According to r2SCAN+rVV10, CoNi (R-3m) has a net moment of 1.25 μB/atom. Experiment gives CoNi (Fm-3m) a saturation moment per atom of 1.2 μB (extrapolated to 0 K and infinite field, magnetic induction).